* double perovskite Ba2CdTeO6: DFT-HSE06 volume 14.6 Å³ per atom
* CaAg2SiS3Se (P1): DFT-r2SCAN volume 22.2 Å³ per atom